Simulation summary

| formula | symmetry | system | method | remark | result |
|---|---|---|---|---|---|
| FeSn2 | Fmmm | - | MACE-MPA-0 (machine-learned potential) | - | formation energy per atom 0.0 eV per atom |
| TaMo3S8 | Imm2 | (010) in-plane biaxial strain of -0.75% | r²SCAN+D3(BJ) | - | N(E) within ~0.4 eV of EF 0.251 states/eV per atom; E_strain 2.003 meV/atom; average in-plane normal stress (+ tensile, − compressive) -2.164 GPa |
| Ga3AlAs4 | Pmm2 | (100) in-plane biaxial strain of -1% | DFT-PBEsol | - | V/N 22 Å³/atom |
| Sr2TiNbO6 | P4/mmm | -0.8% strain applied along the [100] axis | MACE-MPA-0 (machine-learned potential) | - | E_strain 0.760 meV/atom; uniaxial normal stress (compression negative) -2.375 GPa |
| TaSi2C3 | P3m1 | - | PET-OMat-S (machine-learned potential) | - | isotropic shear modulus μ (Hill approximation) 85.25 GPa; Young's modulus E in the Hill approximation 223.5 GPa; C11 380.5 GPa; C12 90.23 GPa; C13 99.93 GPa; C33 435.8 GPa |
| La2ScAl3O9 | Cmmm | - | DFT-PBE | - | frequency of the lowest Γ-point optical mode (negative values denote imaginary frequencies) -227.2 1/cm |
| TiSiGeNbO8 | I-4m2 | - | DFT-PBEsol | - | N(E) within ~0.4 eV of EF 0.294 states/eV per atom; spin polarization near the Fermi level 65.60 %; highest spin moment of any atom 0.589 μ_B |
| Tl2SrPbI6 | C2/m | (001) in-plane biaxial strain of -4.5% | DFT-r2SCAN | - | d_max from I to its first coordination shell 3.572 Å; relative change in the (001) interplanar spacing 4.062 % |
| CdZnS2 | P3m1 | - | PET-OMat-S (machine-learned potential) | - | isotropic shear modulus μ (Hill approximation) 23.35 GPa; Young's modulus E in the Hill approximation 61.87 GPa; C11 87.78 GPa; C12 44.17 GPa; C13 38.95 GPa; C33 111.6 GPa |
| Hf2NbTi3C6 | C2/m | - | MACE-MPA-0 (machine-learned potential) | - | formation energy per atom -0.9 eV per atom |
| KCdSb | P4/nmm | +1.5% strain along the [110] axis, no transverse cell relaxation | SevenNet-0+D3(BJ) (machine-learned potential) | - | frequency of the lowest Γ-point optical mode (negative values denote imaginary frequencies) 33.80 1/cm |
| GaAl6P7 | R3m | - | revPBE | - | harmonic mean of the directional hole effective masses 0.349 m₀ |
| Sr2ZrSnO6 | Amm2 | - | DFT-PBEsol | - | V/N 14 Å³/atom |
| CdZnTe2 | P3m1 | - | GW (G0W0 from PBE) | - | theoretical band-gap energy 1.3 eV |
| Re3SnC | Pm-3m | - | optB86b-vdW | without LO-TO splitting | ω_max(Γ) 612 1/cm |
| HfNb4C5 | R-3m | (0001) in-plane biaxial strain of -1.2% | DFT-PBE | - | cell parameter a 3.155 Å; unit cell dimension c 39.36 Å; mass density 8.959 g/cm3; average nearest-neighbor distance 2.236 Å; shortest Nb nearest-neighbour distance 2.221 Å; d_max from Nb to its first coordination shell 2.248 Å |